Q: What does LDA give for a Mg dopant on an In site in In<sub>3</sub>Ti<sub>5</sub> (space group #193) (1/12 substitution)?
A: The density of states within about 0.4 eV of the Fermi energy is 1.291 states/eV per atom.

Q: What does HSE06 give for AuLa<sub>5</sub>Ru<sub>2</sub> (space group #69)?
A: The density of states within about 0.4 eV of the Fermi energy is 0.739 states/eV per atom.

Task: estimate the r2SCAN+rVV10 result for a Bi dopant on a Si site (9-fold site) in LaNi<sub>6</sub>Si<sub>4</sub> (space group #187) (1/12 substitution).
Answer: density of states within about 0.4 eV of the Fermi energy 0.555 states/eV per atom

Task: estimate the r2SCAN result for BiO<sub>6</sub>Sr<sub>3</sub> (space group #148).
Answer: density of states within about 0.4 eV of the Fermi energy 1.109 states/eV per atom

Task: estimate the PBEsol result for GeNiV (space group #62).
Answer: density of states within about 0.4 eV of the Fermi energy 0.891 states/eV per atom

Q: What does LAK give for a neutral Zr vacancy (6-fold site) in Ge<sub>4</sub>TaZr<sub>5</sub> (space group #83) (periodic cell with 30 atoms)?
A: The density of states within about 0.4 eV of the Fermi energy is 0.582 states/eV per atom.

Q: What does PBEsol give for a Mo dopant on a W site in HfO<sub>8</sub>Ti<sub>2</sub>W (space group #115) (1/4 substitution)?
A: The density of states within about 0.4 eV of the Fermi energy is 0.201 states/eV per atom.

Q: What does HSE06 give for a neutral Si-on-Ni antisite in Hf4NiSi (space group P4/mcc) (24-atom cell)?
A: The density of states within about 0.4 eV of the Fermi energy is 0.638 states/eV per atom.